Computed values

## gas-phase reaction H2O + cyclo[OSiH2OSiH2OSiH2OSiH2] → HOSiH2OSiH2OSiH2OSiH2OH, second reactant: a molecular model of a siloxane ring of four Si; surface modeled: silica
CCSD(T)//ωB97X-D3(BJ) results
remark: not checked against measurements
heat of reaction ΔH at 298 K: -1.3 kJ/mol

## Si2N2O (Cmc21), N on O's site next to N on O's site, charge +2, C1 but nearly Cs symmetry, local vibrational mode: the 2nd highest of 2, in a phonon gap
PBEsol at r2SCAN's lattice results
remark: its lab check passed, but had no case like this
mode frequency (harmonic): 828 cm^-1

## gaseous Si(OSiH3)⁺, singlet, cation of: (siloxo)silicon
ωB97X-D3(BJ) results
distance from central Si to ligand O: 1.539 Å

## otherwise H-passivated Si(001)-2×1 surface with rebonded SB steps, reaction Cl* + H* → HCl(g) (recombinative desorption) at the two atoms of the upper terrace's last dimer (Si-Cl and Si-H), 4.73 nm² supercell
HSE06-D3(BJ)//r2SCAN+rVV10 with a ωB97M-V cluster correction results
remark: not checked against measurements; a bare dimer is flat rather than buckled in some state
ΔE_r to the adsorbed product state, prior to desorption: 2.83 eV